* Sr₂Rh₂Sn (C2/c): r²SCAN average partial charge on strontium by Bader partitioning 1.30 e, average partial charge on rhodium by Bader partitioning -1.18 e, average partial charge on tin by Bader partitioning -0.23 e
* Na₃Cu₃P₂ (R-3m): r²SCAN average partial charge on sodium by Bader partitioning 0.83 e, average partial charge on copper by Bader partitioning -0.03 e, average partial charge on phosphorus by Bader partitioning -1.21 e
* C₁₆H₁₂O₅S (P-1): r²SCAN+rVV10 average partial charge on carbon by Bader partitioning 0.15 e, average partial charge on hydrogen by Bader partitioning 0.09 e, average partial charge on oxygen by Bader partitioning -1.23 e, average partial charge on sulfur by Bader partitioning 2.70 e
* Na₃Y₂ScS₆ (C2/m): r²SCAN average partial charge on sodium by Bader partitioning 0.87 e, average partial charge on yttrium by Bader partitioning 2.03 e, average partial charge on scandium by Bader partitioning 1.90 e, average partial charge on sulfur by Bader partitioning -1.43 e
* BaNiCu (P2₁/m): r²SCAN+rVV10 average partial charge on barium by Bader partitioning 0.82 e, average partial charge on nickel by Bader partitioning -0.42 e, average partial charge on copper by Bader partitioning -0.39 e
* La₂Cu₄Ge₃As (P4mm): r²SCAN average partial charge on lanthanum by Bader partitioning 1.54 e, average partial charge on copper by Bader partitioning -0.11 e, average partial charge on germanium by Bader partitioning -0.57 e, average partial charge on arsenic by Bader partitioning -0.94 e
* La₃IrPt₂Zn₃ (P-62m): r²SCAN average partial charge on lanthanum by Bader partitioning 1.49 e, average partial charge on iridium by Bader partitioning -1.49 e, average partial charge on platinum by Bader partitioning -1.56 e, average partial charge on zinc by Bader partitioning 0.04 e
* Ca₃Ni₈Pd (R-3m): r²SCAN average partial charge on calcium by Bader partitioning 1.31 e, average partial charge on nickel by Bader partitioning -0.37 e, average partial charge on palladium by Bader partitioning -0.98 e
* 1T-LiVS₂: r²SCAN average partial charge on lithium by Bader partitioning 0.90 e, average partial charge on vanadium by Bader partitioning 1.54 e, average partial charge on sulfur by Bader partitioning -1.22 e
* La₃AcH₈ (Pm-3m): r²SCAN average partial charge on lanthanum by Bader partitioning 1.57 e, average partial charge on actinium by Bader partitioning 1.68 e, average partial charge on hydrogen by Bader partitioning -0.80 e
* Ga₂I₃ (P2₁/c): r²SCAN+rVV10 average partial charge on gallium by Bader partitioning 0.67 e, average partial charge on iodine by Bader partitioning -0.44 e
* CaPd2Al3 (P6/mmm): r²SCAN average partial charge on calcium by Bader partitioning 1.40 e, average partial charge on palladium by Bader partitioning -2.42 e, average partial charge on aluminum by Bader partitioning 1.15 e